First-principles data

bare h-La2O3(0001), Cl atom (bonded to 3 La of the surface) of reacted SiMe3Cl (split into C3H9Si (on O) and Cl (on La)), coverage 0.83 per nm² | r²SCAN ΔSCF on r²SCAN+rVV10 geometries (remark: not checked against measurements; other products may be lower) | initial-state part of the Cl 2p3/2 shift (relative to Cl bonded to Si in gaseous SiMe3Cl): -1.41 eV